Formula	Case	Method	Remark	E_th (thermochemical, 0 K) [eV]
the gas-phase dissociative electron attachment e⁻ + HNsBu2 → NsBu2 + H⁻	parent molecule: di-sec-butylamine	CCSD(T)//ωB97X-D3(BJ)	not checked against measurements	3.20
gas-phase dissociative ionization e⁻ + Co(acac)(CO) → Co(CO) + acac⁺ (rearranged) + 2 e⁻	acac: acetylacetonato	r2SCAN-D4//ωB97X-D3(BJ)	not checked against measurements	13.02